Calculated properties

According to PET-MAD-S 1.6 (machine-learned potential), SnGe2Si2 (Imm2) has an elastic Debye temperature θD of 335.9 K.